Calculated properties

| Formula | Symmetry | Case | Method | Result |
|---|---|---|---|---|
| Ta2WN3 | Amm2 | - | HISS+SOC | DOS within ~0.2 eV of E_F 0.247 states/eV per atom |
| D022 niobium trialuminide | - | (110) biaxial strain, ε_∥ = -2.4%, ε_⊥ = 0 | optB88-vdW | DOS within ~0.2 eV of E_F 0.154 states/eV per atom; average Fermi velocity 2.862 10⁵ m/s; strain energy per atom 19.70 meV per atom; mean biaxial stress (tension positive) -8.660 GPa |
| Ba2ZnGe | Fm-3m | - | DFT (r2SCAN) | DOS within ~0.2 eV of E_F 0.089 states/eV per atom |
| Cu3AlS4 | I-42m | +2.25% uniaxial strain along [001], other dimensions held | HISS | DOS within ~0.2 eV of E_F 0.558 states/eV per atom |
| TaWRu3Co3 | P4mm | - | DFT (PBEsol) | DOS within ~0.2 eV of E_F 0.879 states/eV per atom; Hill-averaged shear modulus G_H 157.5 GPa; VRH Young's modulus 402.4 GPa; elastic stiffness coefficient c11 442.5 GPa; elastic stiffness coefficient c12 231.9 GPa; elastic stiffness coefficient c13 232.9 GPa |
| FeRhCoSi | F-43m | -1% [001] uniaxial strain | rev-vdW-DF2 | DOS within ~0.2 eV of E_F 1.441 states/eV per atom; average Fermi velocity 1.931 10⁵ m/s; near-E_F spin polarization -70.69 %; maximum local spin moment 2.786 Bohr magnetons; strain energy per atom -0.462 meV per atom; uniaxial stress (tension positive) 0.760 GPa |
| VTiSi | P4/nmm | fixed ZrTiSi cell | DFT (r2SCAN) | DOS within ~0.2 eV of E_F 1.145 states/eV per atom; directionally averaged bare plasma frequency 3.410 eV; free-carrier plasma energy in the ab plane 3.847 eV; c-axis unscreened plasma energy 2.300 eV; orientation-averaged ρλ product 12.12 10⁻¹⁶ Ω m²; ρ_0λ within the basal plane 9.828 10⁻¹⁶ Ω m² |
| Hf2O | P-3m1 | - | optB88-vdW | DOS within ~0.2 eV of E_F 0.232 states/eV per atom; average Fermi velocity 6.518 10⁵ m/s; directionally averaged bare plasma frequency 4.218 eV; free-carrier plasma energy in the ab plane 3.569 eV; c-axis unscreened plasma energy 5.282 eV; orientation-averaged ρλ product 18.98 10⁻¹⁶ Ω m² |